Fe₆IrGa (space group R3̄m), neutral iron-on-gallium antisite defect (Fe_Ga), relative to the pure elements, supercell of 32 atoms / r²SCAN+rVV10 / formation energy 0.03 eV
Zr₄MnRh₃ (space group P4/mmm), (110) surface, thickness t = 6.8 Å / hybrid DFT (HSE06) / spin polarisation near the Fermi level -19.50 % / largest local spin magnetic moment μ_spin 4.051 μB
CsLiTiF₆ (space group P312) / DFT (r2SCAN) / directional harmonic mean hole mass ⟨1/m_h*⟩⁻¹ 2.339 m_e
Pd6Ag2Cu3 (space group R-3m), Cd substituting for Pd (next to 3 Ag and 9 Pd), 16.7% Cd / r²SCAN-L / density of electronic states g(E) within roughly 0.4 eV on either side of the Fermi level 0.565 states/eV per atom
SrPt3Si2 (space group P63/mmc), neutral Si-on-Pt antisite (12-fold site), 36-atom cell, from the pure elements / MACE-MPA-0 (machine-learned potential) / formation energy 1.32 eV
BaLa₂Mn₂O₇ (space group I4/mmm), neutral barium-on-lanthanum antisite defect (Ba_La), relative to the pure elements, supercell of 24 atoms / hybrid DFT (HSE06) (remark: doubtful: it includes the strain energy of another functional's geometry) / formation energy 2.49 eV
Hf₂Ir (space group I4/mmm) / DFT-PBEsol / elastic stiffness c13 150.2 GPa / elastic stiffness c33 207.2 GPa / elastic stiffness c44 102.0 GPa / Poisson's ratio (Voigt–Reuss–Hill average) 0.346 / aggregate compressional wave velocity V_P 3.934 km s⁻¹ / transverse acoustic velocity v_T in polycrystalline form 1.908 km s⁻¹
Hf2NbIr9 (space group P-3m1) / revTPSS (remark: doubtful: it includes the strain energy of another functional's geometry) / formation enthalpy -0.75 eV per atom
Ba₂TiMnSe₆, (101̄0) slab, t ≈ 12 Å, outermost Se atoms replaced with Te / DFT-PBEsol / work function φ 4.13 eV
KTiS₂ (space group R3m), (112̄0) surface, thickness t = 7.1 Å / r²SCAN+D3(BJ) / γ_surf 0.53 J m-2
chalcopyrite ZnSnAs₂, bismuth substitutional on tin (Bi_Sn), 1 out of 8 / DFT-PBEsol / substitution energy E_sub 1.04 eV
scheelite-type HfGeO₄, arsenic substitutional on germanium (As_Ge), doped with 12.5% arsenic / r²SCAN+rVV10 / total magnetization of the cell 1 μB / largest local spin magnetic moment μ_spin 0.186 μB
ordered Mg₀.₅Zn₀.₅Rh (space group P4/mmm), neutral magnesium-on-zinc antisite defect (Mg_Zn), relative to the pure elements, supercell of 32 atoms / optPBE-vdW (remark: doubtful: it includes the strain energy of another functional's geometry) / formation energy -0.12 eV
GdAlO₃ perovskite (space group Pnma), (100) surface, thickness t = 5.3 Å / HSE12s / largest local spin magnetic moment μ_spin 6.947 μB
HfZrTaS₆, ultrathin sheet / DFT-PBEsol / density of electronic states g(E) within roughly 0.4 eV on either side of the Fermi level 0.363 states/eV per atom
PdCoO₂ delafossite, beryllium substitutional on cobalt (Be_Co), 1 out of 7 / PBEsol+DMFT / largest screened d-shell local moment in the paramagnetic phase 0.166 μB / maximum instantaneous local moment of a d shell 1.106 μB
La₂ScInO₆ (space group P2₁/c), zirconium substitutional on indium (Zr_In), 1 out of 4 / WC (remark: doubtful: it includes the strain energy of another functional's geometry) / substitution energy E_sub -3.66 eV
Hf₂ZrNi₂Si₃ (space group C2/m), gallium substitutional on silicon (Ga_Si) (next to 1 Hf, 3 Ni, 1 Si and 4 Zr), doped with 16.7% gallium / DFT-PBEsol / density of electronic states g(E) within roughly 0.4 eV on either side of the Fermi level 0.598 states/eV per atom
Ti₃V (space group Cmcm), (110) surface, thickness t = 10.8 Å / DFT (r2SCAN) / average nearest-neighbor distance 2.660 angstrom / film thickness measured between the outermost atomic centers 9.503 angstrom / min. internuclear distance 2.611 angstrom
ordered In₀.₃₇₅Ga₀.₅Al₀.₁₂₅As (space group Pm) / M06-HF / calculated band-gap energy 5.36 eV
MgTiN2 (space group R-3m), (11-20) surface, 7.5 Å film / DFT-PBEsol / ionization potential 4.17 eV
SrTlO2Br (space group P21/m) / MACE-MPA-0 (machine-learned potential) / min. optical phonon freq. at Γ (imag. as negative) 49.52 1/cm
ordered Rb₀.₅K₀.₅PbI₃ (space group R3), sulfur substitutional on iodine (S_I) (site 1 of 2), 1 out of 18 / SG4 / substitution energy E_sub 1.92 eV
LiRhSe₂ (space group P3̄m1), (101̄0) surface, thickness t = 9.8 Å / hybrid DFT (HSE06) / EA 5.15 eV
Hf4ZrFe5 (space group P4/mmm), (110) surface, 8.8 Å film / DFT (r2SCAN) (remark: doubtful: it includes the strain energy of another functional's geometry) / γ_surf 2.24 J m-2
YRuPO (space group P4/nmm), neutral Ru-on-Y antisite, 32-atom cell / HSEsol (remark: doubtful: the run may have ended in a false, metastable or unconverged electronic or spin state) / density of electronic states g(E) within roughly 0.4 eV on either side of the Fermi level 0.210 states/eV per atom
BaPt₂AsSb (space group P2₁/m), (010) surface, thickness t = 4.6 Å / DFT (r2SCAN) (remark: doubtful) / density of electronic states g(E) within roughly 0.2 eV on either side of the Fermi level 0.471 states/eV per atom
ordered In₀.₅Ga₀.₃₇₅Al₀.₁₂₅As (space group Pm), neutral gallium vacancy defect (Vac_Ga) (site 1 of 3), 32-atom simulation cell / hybrid DFT (HSE06) (remark: doubtful) / calculated largest spacing between adjacent energy levels near the Fermi level 0.204 eV
MgRh₃In₂ (space group P3̄m1), (101̄0) surface, thickness t = 15.5 Å / HSE03 / work function φ 4.27 eV
Y₇Pd₂Se₂ (space group Imm2) / optB88-vdW / density of electronic states g(E) within roughly 0.4 eV on either side of the Fermi level 0.942 states/eV per atom
Zr₂ZnN (space group Cmcm) / PET-OMAD-S (machine-learned potential) / volume per atom 15.2 Å^3/atom
delafossite AgInO2 (space group R-3m) / hybrid DFT (HSE06) / calculated band-gap energy 1.63 eV; vs experimental value: band gap 1.9 eV (α, delafossite)